HSE06 run on RbSrPS4 (P21/m) finished: calculated E_gap = 3.68 eV